When Mn1 O4 V1 [Imma, no. 74] is calculated with r2SCAN+U, the density ρ is 4.46 g/cm3 and the formation energy with respect to competing phases is 5 meV per atom. We ran r2SCAN+D4 on NbO2I [Pnma] and found that its density ρ is 5.34 g/cm3 and its formation energy with respect to competing phases is -18 meV per atom.